* amorphous In-Zn oxide (In:Zn = 1:3), nearest metal to an H on metal at an O vacancy holding one H (charge +1): HSE06 ΔSCF on r²SCAN geometries (remark: not checked against measurements; a learned potential made the glass; some sites aren't minima in HSE06; some sites include a lasting rearrangement of the glass) scatter (1σ) of the core-level Zn 2p binding-energy shift (over 12 sites where that is Zn) 0.26 eV